crystal & case & method & remark & transition-state destabilisation relative to the clean surface, both energies referenced to the gas (positive = less stable) [eV] \\
\hline
decomposition of surface-bound MoCl5 to surface-bound MoCl4 and Cl on Mo(110) with 10.7 coadsorbed O atoms per nm² & lateral cell area: 1.12 nm² & optB88-vdW//rev-vdW-DF2 & the same calculation in rev-vdW-DF2 missed its lab check on clean surfaces' barriers; the layer has a lower arrangement that the search missed; the layer rearranges into a higher form than its reference, and a lower one may exist; the clean surface's value is doubtful; further bonds break past the saddle & 4.13 \\